DFT results

rev-vdW-DF2 predicts that BaSrAt4 (P-3m1) (1 + 1 superlattice) has a formation energy of -1.7 eV per atom. r²SCAN gives MgZnO2 (P4/mmm) (3 + 3 superlattice) a volume of 10 Å³ per atom. PBEsol+D3 predicts that antifluorite magnesium methanide has a longitudinal speed of sound in a polycrystal of 9.248 km/s, a transverse speed of sound in a polycrystal of 5.850 km/s and an elastic Debye temperature of 807.7 K. EAM (force field) gives FeCoPt6 (Fm-3m) ((1+1) SL) a bulk modulus of 279 GPa. CHGNet 0.3.0 (machine-learned potential) gives MgZnS2 (P3m1) ((3+3) SL) a bulk modulus of 58 GPa. r²SCAN gives Ta2WFe (P4/mmm) a formation energy of 0.0 eV per atom. PBEsol gives SnPbTe2 (P4/nmm) ((4+4) SL) a calculated band gap of 0.2 eV. r²SCAN predicts that MgCdScN (P2/c) ((2+2) SL) has a volume of 18 Å³ per atom. r²SCAN predicts that NbMnNi2 (I4/mmm) has a volume of 13 Å³ per atom. PBEsol predicts that CuNiO2 (Pmmm) ((3+3) SL) has a bulk modulus of 186 GPa. r²SCAN gives Ca2LaScCu2Se6 (Pm) ((1+1) SL) a formation energy of -1.7 eV per atom. EAM (force field) predicts that hcp metallic silver has an elastic constant C44 of 22.19 GPa, a Poisson's ratio (Hill average) of 0.369, a longitudinal speed of sound in a polycrystal of 3.733 km/s, a transverse speed of sound in a polycrystal of 1.700 km/s and an elastic Debye temperature of 221.0 K. Experimentally, Ag (Fm-3m) has a transverse speed of sound of 1.59 km/s (polycrystal, 293 K) and a Debye temperature of 220 K (approximate, rounded value). Experimentally, Ag (fcc, Fm-3m) has a Poisson's ratio of 0.37. Experimentally, Ag (phase not stated) has a longitudinal speed of sound of 3.65 km/s (bulk (plate) velocity). r²SCAN+rVV10 gives HfZrCSe (P-6m2) a density of states within about 0.4 eV of the Fermi level of 0.212 states/eV per atom. r²SCAN gives Lu3InC (Pm-3m) a density of 9.995 g/cm³, a mean distance to the nearest neighbour of 2.581 Å, a lattice constant a of 4.766 Å and a mean distance from In to its 12 nearest neighbours of 3.370 Å. MACE-MPA-0+D3(BJ) (machine-learned potential) gives InGaP2 (P3m1) ((1+1) SL) an elastic Debye temperature of 317.7 K. PET-MAD-S 1.6 (machine-learned potential) predicts that Pt6AlGa (Fm-3m) ((1+1) SL) has a shear modulus (Hill average) of 79.17 GPa, a Young's modulus (Hill average) of 211.5 GPa, a Poisson's ratio (Hill average) of 0.336, a longitudinal speed of sound in a polycrystal of 4.255 km/s, a transverse speed of sound in a polycrystal of 2.115 km/s and an elastic Debye temperature of 287.4 K.